* Si3H8* + Cl* → SiH3SiH2SiH2* + HCl* on Mo3Si(110) (Si termination, precovered with 8.9 Cl per nm²), 1.35 nm² cell: harmonic transition-state theory on optB88-vdW//rev-vdW-DF2 (remark: the same calculation in rev-vdW-DF2 missed its lab check on clean surfaces' barriers; the surface itself rearranges; the layer rearranges into a higher form than its reference, and a lower one may exist; an adsorbed state may be short-lived; the barrier may be too high, as the path starts above the reactants' lowest state) log10 of the reverse rate constant in s⁻¹ at 300 °C, per site at unit coverages -20.3
* near-interface H interstitial in HfO2/Si(001), 0.2 Å into the Si from interface 1, the upper (001) face of Si against HfO2, bonded to 1 O at charge +1, bonded to 2 Hf at charge -1: HSE06 (remark: one site in one model; one charge is only metastable; its depth differs with its charge; this method missed its lab check) (+1/-1) charge transition level above the Si VBM 1.43 eV, trap depth below the Si conduction band, +1/-1 transition -0.30 eV, Fermi level above the amorphous HfO2 VBM at which charge states +1 and -1 have equal formation energy 3.60 eV, trap level (+1/-1) below E_C of a-HfO2 1.95 eV
* cobalt (Co) (space group No. 194), unsupported (0001) film with a thickness of 0.79 nm, made, 4 atomic layers, with 9.6 Cl atoms/nm² adsorbed in an ordered layer on the top face, 300 K, current along [1-100]: RPBE on rescaled PBEsol geometries (remark: not checked against measurements; a lower magnetic state may have been missed; the adsorbed atoms are so close that they probably repel and overlap) width-normalized ballistic conductance 11.1 G₀/nm, ballistic Landauer conductance per cross-sectional area G/A 1.06 ×10¹⁵ S/m², bulk-normalized ballistic conductance per area 1.02, bulk-normalized conductivity (CRTA, same τ as bulk) 1.04, majority-spin fraction of the ballistic conductance 49 %, ballistic conductance ratio G/G_clean (same crystallographic direction) 0.980
* amorphous SiO2 film with TiN(001) top and bottom electrodes and 1.7 × 10¹⁴ cm⁻² of extra oxygen, O atom (bonded to 1 Si at 1.62 Å and 1 Ti at 1.88 Å with an angle of 95°; bonded to the added Ti; 4.0 Å into the amorphous SiO2 from the electrode's outer plane) at Ti on Si's site (2.1 Å into the amorphous SiO2 from the electrode's outer plane) in a stack: LAK ΔSCF on r2SCAN geometries (remark: atoms' shifts narrowly missed their lab check; one small model of the interface; the shift's zero is unsure by a few tenths of an eV) O 1s core-level shift relative to the mean binding energy 3 to 5.5 Å from the metal in defect-free amorphous SiO2 -2.27 eV
* HZO (HfZrO4) (space group No. 7), defect pair of tungsten replacing hafnium and aluminum replacing zirconium (WHf–AlZr), polar orthorhombic phase, Hf and Zr in alternate (001) planes, charge -3, spin 1, about C1 symmetry, nucleus: O with 1 Hf at 2.03 Å, 1 Zr at 2.08 Å and 1 W at 2.10 Å, 2.1 Å from the atom with the most spin: r2SCAN on HSE06 geometries (remark: the sign means little, as η is near 1) ¹⁷O C_Q -2.39 MHz
* HfO2 (space group Pca21), C on O's site next to a vacancy of O, charge +1, spin 1/2, on the O site with 4 Hf at a mean 2.18 Å and the O site with 4 Hf at a mean 2.18 Å, about C1 symmetry, nucleus: Hf with 5 O at 2.04 to 2.20 Å and 1 C at 2.18 Å, 2.18 Å from the atom with the most spin: DD-PBE0 on HSE06 geometries (remark: this charge is never the stable one; the electron may be partly the host's own) spin-up minus spin-down electron count in the atom's Voronoi cell 0.008 electrons
* monoclinic zirconium oxide, defect pair of nitrogen replacing oxygen and hafnium replacing zirconium (NO–HfZr), charge 0, spin 1/2, on the O site with 3 Zr at a mean 2.09 Å, about C1 symmetry, nucleus: O with 1 Hf at 2.04 Å and 2 Zr at 2.08 to 2.16 Å, 2.82 Å from the atom with the most spin: PBEsol on HSE06 geometries (remark: this charge is never the stable one) isotropic hyperfine parameter a for ¹⁷O -7.04 MHz, anisotropic ¹⁷O hyperfine coupling constant b (A∥ = a + 2b) -6.73 MHz, ¹⁷O C_Q -0.81 MHz, spin-up minus spin-down electron count in the atom's Voronoi cell 0.043 electrons
* oxygen-containing Σ = 5 (001) twist boundary in face-centred cubic Rh, interstitial, 2.77 solute atoms per nm²: PBEsol + Landauer transport (remark: the same calculation in r2SCAN missed its lab check on pure metals' clean boundaries; may not be converged) additional specific resistance due to the solute -0.007 fΩ m², resistance–area product (RA) 0.414 fΩ m², mean electron reflection probability 49.5 %, area-normalised Landauer conductance, G/A 1.194 ×10¹⁵ S/m²
* a-InGaO (In:Ga = 1:1), O atom (bonded to 2 In and 1 Ga; 3.12 Å from the defect) at an O vacancy (charge +2; the missing O was bonded to 1 In and 2 Ga; nearest metals Ga at 2.1 Å, In at 2.3 Å, Ga at 2.4 Å, Ga at 3.0 Å and In at 3.5 Å): r²SCAN (remark: such values missed their lab check; a learned potential made the glass) C_Q (e²qQ/h) of ¹⁷O 5.76 MHz, EFG asymmetry parameter η 0.27
* α-aluminium oxide, defect pair of gallium replacing aluminum and carbon replacing aluminum (GaAl–CAl), charge +2, spin 1/2, about C1 symmetry, nucleus: C with 3 O at 1.28 to 1.30 Å, part of the defect, 2.87 Å from the atom with the most spin: DD-PBE0 on HSE06 geometries ¹³C isotropic hyperfine parameter a_iso -0.08 MHz, dipolar ¹³C hyperfine coupling constant T (A∥ = a_iso + 2T) 0.82 MHz, spin-up minus spin-down electron count in the atom's Voronoi cell 0.001 electrons
* interstitial O near the interface of monoclinic HfO2(001) on amorphous SiO2, 5.1 Å into the monoclinic HfO2 from interface 2, bonded to 3 Hf + 1 O at charge +2, bonded to 3 Hf at charge -2: HSE06 (remark: one site in one model; the defect moves or rebonds away from this site; this method missed its lab check; includes rebonding) ΔQ (0/-2) 9.5 amu^½ Å
* decomposition of ScCl3* to ScCl2* + Cl* over Al/Sc-terminated Al3Sc(111) in the presence of coadsorbed C2H5 (5.2 nm⁻²), 1.16 nm² cell: r2SCAN+rVV10//rev-vdW-DF2 (remark: the same calculation in rev-vdW-DF2 missed its lab check on clean surfaces' barriers; the saddle has no imaginary mode on a rigid slab; the layer rearranges into a higher form than its reference, and a lower one may exist; getting through the layer probably has a higher barrier) transition-state energy relative to the adsorbed reactant 0.55 eV, E_TS relative to the gas-phase reactant -0.80 eV